First-principles data

Ag2AuAsS4 (space group I-4) | r²SCAN | electrons per atom (filled shells, As 4p) 2.7 | electrons per atom (filled shells, S 3p) 4.7 | band centre from the valence band top (filled shells, S 3p) -3.61 eV
C$_{17}$H$_{16}$ClCuN$_{3}$O$_{2}$ (space group P2$_{1}$, monoclinic) | r²SCAN+rVV10 | volume 10.0 Å³/atom
Au$_{4}$InSb (space group Cm, monoclinic) | r²SCAN | width of hyperbolic range 0.00 eV | mean interband ε2 from 800 to 2500 nm 46
MnSb$_{2}$Ti$_{6}$ (space group P$\bar{6}$2m, hexagonal) | r²SCAN | nearest neighbours (Ti–Mn) 2.46 Å | nearest neighbours (Ti–Sb) 2.83 Å